{"formula": "clean TiN(100) slab versus an a-Si3N4 slab with mixed termination (4.3 NH2 + 4.3 NH per nm²)", "case": "initial uptake of (2,4-dimethylpentadienyl)(ethylcyclopentadienyl)ruthenium after the inhibitor ethanol (100 Pa; a layer with a one-molecule gap in each cell wherever it stays), 10 Pa precursor partial pressure", "xc": "transition-state theory on r²SCAN+rVV10 (no better than guessing on published processes)", "remark": "this method missed its lab check on sticking probabilities; first steps on ideal surfaces, not a film's selectivity; one patch of a glass that a learned potential made; the limits are for a further step that takes 1 s or no time; the slab has a lower form; this approach missed its lab check on selectivity; uptake on Si3N4 is rough; uptake on TiN(100) is rough", "lower limit of the base-10 logarithm of the rate of uptake on TiN(100) relative to that on Si3N4 at 150 °C": -37.3, "upper bound on log10(r_TiN(100)/r_Si3N4) at 150 °C": -29.6}